Simulation summary

Within PET-MAD-S 1.6 (machine-learned potential), lithium fluoride (+2% uniaxial strain along [001]) is found to have a κl,avg (300 K) of 11.63 W m⁻¹ K⁻¹, an in-plane (⊥ c) lattice thermal conductivity at 300 K of 12.14 W m⁻¹ K⁻¹, a c-axis component of the lattice thermal conductivity tensor at 300 K of 10.61 W m⁻¹ K⁻¹ and a mean phonon thermal conductivity κph at 300 K, excluding phonon-isotope scattering of 11.71 W m⁻¹ K⁻¹. Experimentally, unstrained LiF (Fm-3m) has a thermal conductivity of 11.3 W/(m K) (single crystal, at 273 or 293 K). Experimentally, unstrained LiF (cubic, Fm-3m) has a thermal conductivity of 11.3 W/(m K).

wurtzite AlN [P63mc] was studied in DFT-PBEsol, where its κl,avg (300 K) equals 309.8 W m⁻¹ K⁻¹, its in-plane (⊥ c) lattice thermal conductivity at 300 K equals 319.3 W m⁻¹ K⁻¹, its c-axis component of the lattice thermal conductivity tensor at 300 K equals 290.8 W m⁻¹ K⁻¹ and its mean phonon thermal conductivity κph at 300 K, excluding phonon-isotope scattering equals 310.2 W m⁻¹ K⁻¹. In experiments on AlN (P63mc), the thermal conductivity is 180 W/(m K) (ceramic, sintered) and the thermal conductivity is 2.85 W/(cm K) (2H).

Within PET-OMat-S (machine-learned potential), MgZn2S3 [I-4m2] is found to have a κl,avg (300 K) of 14.01 W m⁻¹ K⁻¹, an in-plane (⊥ c) lattice thermal conductivity at 300 K of 15.39 W m⁻¹ K⁻¹ and a mean phonon thermal conductivity κph at 300 K, excluding phonon-isotope scattering of 14.51 W m⁻¹ K⁻¹.

hexagonal dilithium peroxide was studied in PET-MAD-S 1.6+D3(BJ) (machine-learned potential), where its κl,avg (300 K) equals 8.658 W m⁻¹ K⁻¹, its in-plane (⊥ c) lattice thermal conductivity at 300 K equals 9.515 W m⁻¹ K⁻¹, its c-axis component of the lattice thermal conductivity tensor at 300 K equals 6.945 W m⁻¹ K⁻¹ and its mean phonon thermal conductivity κph at 300 K, excluding phonon-isotope scattering equals 8.779 W m⁻¹ K⁻¹.

rocksaline MgMoN2 (at 4 GPa) was studied in PET-OMat-S (machine-learned potential), where its κl,avg (300 K) equals 57.43 W m⁻¹ K⁻¹, its in-plane (⊥ c) lattice thermal conductivity at 300 K equals 71.81 W m⁻¹ K⁻¹, its c-axis component of the lattice thermal conductivity tensor at 300 K equals 28.66 W m⁻¹ K⁻¹ and its mean phonon thermal conductivity κph at 300 K, excluding phonon-isotope scattering equals 71.21 W m⁻¹ K⁻¹.

Within PET-OMat-S (machine-learned potential), KYS2 [R-3m] is found to have a κl,avg (300 K) of 4.239 W m⁻¹ K⁻¹, an in-plane (⊥ c) lattice thermal conductivity at 300 K of 5.137 W m⁻¹ K⁻¹, a c-axis component of the lattice thermal conductivity tensor at 300 K of 2.442 W m⁻¹ K⁻¹ and a mean phonon thermal conductivity κph at 300 K, excluding phonon-isotope scattering of 4.268 W m⁻¹ K⁻¹.

Within PET-OMat-S (machine-learned potential), half-Heusler LiMgP is found to have a κl,avg (300 K) of 9.320 W m⁻¹ K⁻¹ and a mean phonon thermal conductivity κph at 300 K, excluding phonon-isotope scattering of 9.611 W m⁻¹ K⁻¹.

Within PET-OMAD-S (machine-learned potential), antiperovskite K3OI (at 2 GPa) is found to have a κl,avg (300 K) of 0.884 W m⁻¹ K⁻¹ and a mean phonon thermal conductivity κph at 300 K, excluding phonon-isotope scattering of 0.887 W m⁻¹ K⁻¹.